Calculated properties

DFT-r2SCAN gives KC3H3O4N2·H2O in Pnnm a self-trapped hole (STH) level above E_v of 2.40 eV and an energy gain upon hole self-trapping of 0.88 eV.
DFT-r2SCAN gives Li2La8Si6O26 in P3 a self-trapped hole (STH) level above E_v of 2.83 eV and an energy gain upon hole self-trapping of 1.39 eV.
DFT-r2SCAN predicts that AlMgCsH6 in Imma has a self-trapped hole (STH) level above E_v of 1.35 eV and an energy gain upon hole self-trapping of 0.12 eV.
DFT-r2SCAN gives Be8BCl3F16 in Imm2 a self-trapped hole (STH) level above E_v of 1.82 eV and an energy gain upon hole self-trapping of 0.67 eV.
DFT-r2SCAN predicts that LiAlSn2F12 in P-31c has a self-trapped hole (STH) level above E_v of 3.74 eV, an energy gain upon hole self-trapping of 1.55 eV and a hole polaron migration barrier of 0.04 eV.
DFT-r2SCAN gives Ga3Tl2Li3K4F18 in P-3m1 a self-trapped hole (STH) level above E_v of 2.81 eV and an energy gain upon hole self-trapping of 1.21 eV.
DFT-r2SCAN predicts that Ba2Mo2O5HF7 in P-1 has a self-trapped hole (STH) level above E_v of 3.48 eV and an energy gain upon hole self-trapping of 1.50 eV.
r2SCAN+rVV10 predicts that AlZn12MgLiGeF32 in P1 has a self-trapped hole (STH) level above E_v of 3.43 eV and an energy gain upon hole self-trapping of 1.80 eV.
DFT-r2SCAN gives MgMo2O7 in P21/c a self-trapped hole (STH) level above E_v of 2.14 eV and an energy gain upon hole self-trapping of 0.77 eV.
r2SCAN+rVV10 gives DyLaO2Cl2 in P21/m a self-trapped hole (STH) level above E_v of 1.95 eV, an energy gain upon hole self-trapping of 0.67 eV and a hole polaron migration barrier of 0.19 eV.
DFT-r2SCAN gives Rb4Ba4TiNb2WO15(O2) in P1 a self-trapped hole (STH) level above E_v of 2.31 eV and an energy gain upon hole self-trapping of 0.94 eV.
r2SCAN+rVV10 predicts that C4H4O4N4 in Pna21 has a self-trapped hole (STH) level above E_v of 0.65 eV and an energy gain upon hole self-trapping of 0.25 eV.